| formula | space group | functional | E_f [eV atom⁻¹] |
|---|---|---|---|
| TlHIF7 | P-1, no. 2 | r2SCAN meta-GGA | -1.76 |
| ScMgPd2Al2 | P-3m1, no. 164 | r2SCAN meta-GGA | -0.72 |
| Ca2InRh3O8 | R3m, no. 160 | r2SCAN meta-GGA | -1.70 |
| Cu2NiTe4 | Imma, no. 74 | r2SCAN meta-GGA | -0.08 |
| SrPtIn3 | Pnma, no. 62 | r2SCAN meta-GGA | -0.66 |
| VNiZn2 | P4/mmm, no. 123 | r2SCAN meta-GGA | -0.17 |
| NaPb2CrCl8 | P2/m | r2SCAN+U+rVV10 | -1.44 |
| LiTaF6 (lithium hexafluorotantalate) | Fm-3m, no. 225 | r2SCAN meta-GGA | -3.49 |
| PbV4Se8 | C2/m | r2SCAN meta-GGA | -0.87 |
| TlFeSbF6 | P1, no. 1 | r2SCAN+U | -2.33 |
| Rh2GeP | Pmc21, no. 26 | r2SCAN meta-GGA | -0.69 |
| Ba2CaAlGe2 | Ibam, no. 72 | r2SCAN meta-GGA | -0.58 |
| K6PaO6 | R-3, no. 148 | r2SCAN meta-GGA | -2.09 |
| Sc3Cu2Zn7 | R-3m, no. 166 | r2SCAN meta-GGA | -0.32 |
| Cm(IO3)3 | P21/c | r2SCAN meta-GGA | -1.00 |
| Ge2IF3 | C2221, no. 20 | r2SCAN+rVV10 | -1.70 |
| HfMo2Mn9 | Cm, no. 8 | r2SCAN meta-GGA | 0.12 |
| C15H10BrFO | P-1, no. 2 | r2SCAN+rVV10 | -0.10 |
| YTiSi | Pnma, no. 62 | r2SCAN meta-GGA | -0.69 |
| HfTaB4 | P6/mmm, no. 191 | r2SCAN meta-GGA | -0.89 |
| moëloite (Pb6Sb6S17) | - | r2SCAN meta-GGA | -0.44 |
| CeNiBi2 | P4/nmm, no. 129 | r2SCAN+rVV10 | -0.58 |
| V-phase Sc2AlSi2 | - | r2SCAN meta-GGA | -0.74 |
| Li4Ge3SiO10 | P1 | r2SCAN meta-GGA | -2.21 |